- Sr5Zr2Ti2NbN10 [P4], wavelength: 1550, thickness: 10: r2SCAN+rVV10 reflectivity difference ΔR between polarisations at λ = 1550 nm 49 points